DFT results

NiSn(BO3)2 (R-3) | HSE | calculated least direct gap: 5.34 eV | calculated band gap with spin-orbit coupling: 5.08 eV
Sc2MgRh4In (R-3m) | r²SCAN | shear modulus: 71.4 GPa | Young's modulus: 185 GPa | Poisson ratio: 0.30 | density: 8.31 g/cm³ | hydrostatic bulk modulus: 152 GPa | universal anisotropy index: 0.01
CsRb2PdCl5 (P4/mbm) | r2SCAN+rVV10 | electron density of states mass: 12 m_e | effective density of conduction states at 300 K: 1.1e+21 per cm³ | distance to the next conduction band: 0.00 eV | hole mass: 5.4 m_e | hole density of states mass: 11 m_e | effective density of valence states at 300 K: 9.3e+20 per cm³
Pt5Cu (C2/m) | r²SCAN | mean interband ε2 from 800 to 2500 nm: 76
SrNbF7 (P21/m) | r²SCAN | shear modulus: 30.6 GPa | Young's modulus: 78.2 GPa | Poisson ratio: 0.28 | density: 4.42 g/cm³ | hydrostatic bulk modulus: 57.9 GPa | universal anisotropy index: 0.34
MnFe4Ir15 (P4/mmm) | r²SCAN | energy of formation: -0.12 eV/atom
Sc4SiSb (C2/c) | r²SCAN | states at the Fermi level per eV per atom of its element (Sc 3d): 0.95 | states at the Fermi level per eV per atom of its element (Si 3p): 0.11 | states at the Fermi level per eV per atom of its element (Sb 5s): 0.010 | states at the Fermi level per eV per atom of its element (Sb 5p): 0.095
Sr2NiAgAs4 (Amm2) | r²SCAN | states at the Fermi level: 0.46 per eV per atom